Computed values

HSE gives LaNi3PtGa6 in Amm2 a calculated bandgap energy of 0.0 eV.
r²SCAN gives Cs2KIrF6 in Fm-3m, cubic a V/N of 19 A^3/atom.
DFT-LDA predicts that the (100) surface plane of AuCu2In4 in C2/m, monoclinic (10.7 Å slab) has a specific surface energy of 1.3 J m-2.
SevenNet-l3i5 (machine-learned potential) gives a neutral Ag vacancy in AgZn4 in I4/mmm (25-atom cell, Ag-rich) a defect formation enthalpy ΔHf of 0.5 eV.
GGA-PBEsol predicts that the (110) surface plane of Pd2Au8Ag in C2/m, monoclinic (7.8 Å slab) has a near-Fermi-level density of states (DOS, window half-width ≈ 0.2 eV) of 0.313 states/eV per atom.
GGA-PBEsol predicts that HfZr6Ti5Fe2Se4 in Cm, monoclinic has an enthalpy of formation of -0.7 eV per atom.
vdW-DF-C09 gives Fe3Co4Pt3Ni2 in Pm, monoclinic a near-Fermi-level density of states (DOS, window half-width ≈ 0.4 eV) of 1.069 states/eV per atom, a spin polarisation near the Fermi level of -53.77 % and a largest on-site spin moment of 2.773 Bohr magnetons.
GGA-PBEsol gives PbSnSe2 in C2/m, monoclinic a V/N of 27 A^3/atom.
HSE03 gives Zr2SeS in Pc, monoclinic a reflectance at 589 nm of 47.45 %, an index of refraction at 589 nm of 3.249 and an extinction coefficient at 589 nm of 2.584.
MS0 gives Sb substituting for Ge in Ge2As2Te5 in P-3m1 (1 in 8) a calculated largest energy gap near the Fermi level of 0.275 eV and a calculated energy of the lowest unoccupied state relative to the highest occupied state of 0.000 eV.
GGA-PBEsol gives the (11-20) surface plane of Zr6AlN in R-3, rhombohedral (12.6 Å slab) a near-Fermi-level density of states (DOS, window half-width ≈ 0.2 eV) of 1.073 states/eV per atom.
PBEsol+D3(BJ) gives the point defect Cl_Se in chalcopyrite AgGaSe2 (1 in every 16 substituted) a calculated largest energy gap near the Fermi level of 0.226 eV and a calculated energy of the lowest unoccupied state relative to the highest occupied state of 0.000 eV. When undoped AgGaSe2 (chalcopyrite, I-42d) is measured, the band gap is 1.8 eV (298 K, direct).